DFT (r2SCAN) gives Y2AgAu3Al4 (P-4m2) a density of states at the Fermi level of 0.41 per eV per atom. hybrid DFT (HSE06) predicts that CuMn2CrO6 (P1) has a max. abs. magnetic moment per Mn atom (within atomic spheres) of 3.33 μB, a max. abs. magnetic moment per Cr atom (within atomic spheres) of 2.38 μB and a max. abs. magnetic moment per Cu atom (within atomic spheres) of 0.73 μB.